Simulation summary

According to r2SCAN+U, V2Mn3Ca2Ra7O20 (#166) has a ΔH_f of -2.81 eV per atom.